Simulation summary

compound; space group; case; method; remark; lowest optical phonon at the zone centre (negative if imaginary) [cm⁻¹]
Ti2N2IBr; Pmm2; -; SevenNet-0+D3(BJ) (machine-learned potential); -; 39.84
Ag2CuO2; R-3m; -; PET-OMat-S (machine-learned potential); -; 50.31
rhombohedral intermetallic RuFe; R-3m, no. 166; -; PET-OMat-S (machine-learned potential); not the ground state; 108.9
tetragonal thallium gallium arsenide (TlGaAs2); P4/mmm, no. 123; -; PET-OMat-S (machine-learned potential); -; -156.9
hexagonal cadmium gallium tin oxide (CdGa2SnO6); P-6m2, no. 187; -; SevenNet-l3i5 (machine-learned potential); -; -186.4
trigonal potassium platinum carbide (K2PtC2); P-3m1, no. 164; -; DFT (PBE); -; 52.11
tetragonal indium gallium arsenide (InGaAs2); P-4m2, no. 115; in the unit cell of InGaP2; SevenNet-l3i5+D3(BJ) (machine-learned potential); -; 34.43
trigonal platinum mercury sulfide (Pt2HgS3); P-3m1, no. 164; -; MACE-MPA-0 (machine-learned potential); -; 50.24
In3PAs2; Imm2; -; r²SCAN+D3(BJ); -; 54.74
rhombohedral In7P6As; R3m, no. 160; -; PET-OMat-S (machine-learned potential); -; 28.52
monoclinic AlB3N2Sb2; Cm, no. 8; -; PET-MAD-S 1.6 (machine-learned potential); -; -47.97
hexagonal In2SeS; P-6m2, no. 187; -; PET-OMat-S+D3(BJ) (machine-learned potential); -; 15.82
Sb2Te3; -; isolated sheet; DFT-LDA; -; 49.15
trigonal Hg6S4SeTe; P3m1, no. 156; -; MACE-MPA-0 (machine-learned potential); -; 14.81
orthorhombic Pb2AsNbO6; Amm2, no. 38; -; MACE-MPA-0 (machine-learned potential); doubtful: it relaxed to a cell whose proportions differ from the given one's by over 8%; -105.2
monoclinic iridium vanadium niobium oxide (IrV2NbO8); C2/m, no. 12; -; PET-OMat-S (machine-learned potential); -; -196.8
cubic Zn4TeSe3; P-43m, no. 215; -; r2SCAN meta-GGA; -; 67.89
trigonal gallium aluminum arsenide (GaAl2As3); P3m1, no. 156; ε_[1-100] = -1.6%, uniaxial; DFT (PBEsol); -; 58.76
L12 Pd3Fe; -; -; SevenNet-l3i5 (machine-learned potential); -; 116.8
rhombohedral intermetallic Fe2Co3Pt3; R-3m, no. 166; -; SevenNet-0 (machine-learned potential); -; 42.84
trigonal InGaPAs; P3m1, no. 156; under biaxial strain of +2.4% in the (0001) plane, other dimensions fixed; DFT (PBEsol); -; 52.40
hexagonal-diamond Ge; -; under biaxial strain of +2.4% in the (0001) plane, other dimensions fixed; DFT (PBEsol); -; 52.02
antifluorite K2O; Fm-3m; -1.6% uniaxial strain along [111]; PET-OMAD-S (machine-learned potential); -; 153.9
α-PbO2; Pbcn; +1% biaxial strain in the (100) plane; DFT-LDA; doubtful: it relaxed to a cell whose proportions differ from the given one's by over 8%; 59.11